Computed values

Compound	Case	Method	E_rel (lowest found at r = 4.54 Å, q = 0, zero at the nearest pair) [eV]
monoclinic HfO2	Nb–Y defect pair (Nb_Hf–Y_Hf)	r²SCAN	0.18